When a (110) film of FeTiSb (about 8 Å thick) is calculated with PW91, the WF is 4.07 eV.
When the (001) surface of Cu2Ti [Cmcm] (6.5 Å film) is calculated with LDA, the WF is 4.74 eV.
When a (11-20) film of molybdenum phosphide (about 10 Å thick) is calculated with PBE, the WF is 4.56 eV.
We ran PBE on the (100) surface of rutile-type tungsten dioxide (12.3 Å film) and found that its WF is 5.91 eV. As measured, WO2 (P21/c) has a work function of 4.95 eV.
When the (010) surface of NiFe4 [Fmmm] (4.0 Å film) is calculated with PBE, the WF is 4.72 eV.
When a (110) film of RuIr (about 8 Å thick ({100} on the underlying cubic axes), with Ge for the outermost Ir) is calculated with LDA, the WF is 4.80 eV.
When the (100) surface of ordered LuAlGe0.5Si0.5 [Imm2] (5.9 Å film) is calculated with RPBE+D3 (remark: doubtful: the cell's symmetry or starting geometry may have kept it from a lower structure), the WF is 3.86 eV.
When a (110) film of TiCo (about 8 Å thick, with Mn for the outermost Ti) is calculated with PBEsol, the WF is 4.56 eV.